DFT results

HfVW (P4/nmm, No. 129) | MACE-MPA-0 (machine-learned potential) | frequency of the lowest Γ-point optical mode (negative values denote imaginary frequencies) 54.10 1/cm
Ga5Sc3N8 (P3m1, No. 156), fixed Ga5Al3N8 cell | r2SCAN | frequency of the lowest Γ-point optical mode (negative values denote imaginary frequencies) 26.39 1/cm | direction-averaged optical dielectric constant 5.651 | isotropically averaged refractive index n(λ → ∞) 2.377 | birefringence (n_e − n_o) -0.011
La3Y3Bi3Te2Se (Cm, No. 8), at a pressure of 4 GPa | PBEsol | frequency of the lowest Γ-point optical mode (negative values denote imaginary frequencies) 46.42 1/cm
Mg3ZnSeTe3 (Cm, No. 8), +1.5% biaxial strain parallel to (100) | HSE06 | frequency of the lowest Γ-point optical mode (negative values denote imaginary frequencies) 44.26 1/cm